DFT results

* ThSiTe [Imm2, #44], (010) surface plane: r2SCAN+rVV10 ionization potential 5.2 eV